Crystal; Space group; System; Theory; Remark; Isotropic hyperfine parameter a(⁶⁹Ga) [MHz]; Dipolar hyperfine coupling T(⁶⁹Ga) (A∥ = A_iso + 2T) [MHz]
wurtzite GaN; P63mc; Pt on Ga's site, charge -1, spin 1, about C3v symmetry, nucleus: Ga with 4 N at 1.90 to 1.96 Å, 3.03 Å from the atom with the most spin, mean of 3 alike; PBEsol on HSE06 geometries; the isotropic part lacks core polarization; 23.8; 2.12